Calculated properties

At the r2SCAN+rVV10 with HSE06 band edges level, interstitial Cu in MgZnSe2 (space group P-4m2) (an ordered alloy, with the pure elements as reservoirs) (remark: a lower state may be missing; not checked against measurements) shows an E_form (E_F at midgap) of 1.03 eV and an energetically most favorable charge state, Fermi level halfway between VBM and CBM of 1 e.